First-principles data

With HSE06 on r2SCAN geometries, we obtain for an In atom (bonded to 4 O and 1 H; to 5 O without the defect; 1.91 Å from the defect) at an O vacancy holding one H (charge +1; as H on metal; the missing O was bonded to 1 In, 2 Ga and 1 Zn; nearest metals Zn at 2.0 Å, Ga at 2.2 Å, In at 2.3 Å, Zn at 3.3 Å and Ga at 3.4 Å) in a-InGaZnO₄ (remark: such values missed their lab check, which had only other elements; a learned potential made the glass; includes a lasting rearrangement of the glass) a ¹¹⁵In C_Q of 138 MHz.